## schaurteite (Ca3Ge(SO4)2(OH)6·3H2O)
r2SCAN results
CBM effective mass: 0.55 mₑ

## K2WBr6 [I4/m, no. 87]
r2SCAN+U+rVV10 results
maximum spin moment within an atomic sphere: 1.40 μ_B